DFT results

Crystal  Symmetry  System  Theory  Remark  Substitutional energy [eV]
ordered Sn₀.₂₅Ge₀.₅Si₀.₂₅Se₂  P2, No. 3  Cl_{Se} (next to 1 Si and 1 Sn), 1 of 16 replaced  LDA  doubtful: it includes the strain energy of another functional's geometry  -0.2